- NiZnSn8 (C222): DFT (PBEsol) average DOS within approximately ±0.2 eV of the Fermi level 0.491 states/eV per atom
- SnLi2Pb (Fm-3m): DFT (PBE) heat of formation -0.31 eV/atom
- Mg6SiGe2 (Immm): MACE-MPA-0+D3(BJ) (machine-learned potential) bulk modulus B 58 GPa
- Al2In3As2Sb3 (R3m), (11-20) facet, 8.9 Å thin film: DFT (PBE) surface energy σ 0.37 J m⁻²
- Al2AsSb (P3m1), (11-20) facet, 6.3 Å thin film: DFT (PBEsol) electron affinity χ 4.59 eV
- AlGaP2 (P3m1), (11-20) facet, 3.9 Å thin film: DFT (PBE) electron affinity χ 3.77 eV
- CdV2Sc2Mg (Cmmm), (100) facet, 5.7 Å thin film: DFT (PBEsol) average nearest-neighbour interatomic distance 2.667 Å, slab thickness between the outermost nuclei 4.103 Å, minimum interatomic distance 2.353 Å
- GaInSe2 (R3m), two-dimensional structure, 2 layers thick: r2SCAN+D3(BJ) (remark: doubtful) electron affinity χ 4.19 eV
- SrPbBa2Ti4O12 (I4/mmm): MACE-MPA-0 (machine-learned potential) volume 12.8 Å³/atom
- Ta2AsP (P-6m2), (11-20) surface, 6.6 Å film: DFT (PBEsol) WF 4.48 eV
- Ta2O5 (Cmmm), (010) facet, 12.9 Å thin film: HSE06@PBE ionisation energy 6.79 eV
- beta-Y2Si2O7 (C2/m), (110) facet, 5.4 Å thin film: HSE06@PBE calculated E_g 5.36 eV